Computed values

Calculations on Y12In3Al in #123 with r²SCAN yield a principal EFG component Vzz at the Al site of -0.25 ×10²¹ V/m², an asymmetry parameter of the electric field gradient at Al of 0.00, a magnitude of e²qQ/h at the Al site of 0.877 MHz and a highest nuclear quadrupole resonance frequency of aluminum of 0.263 MHz.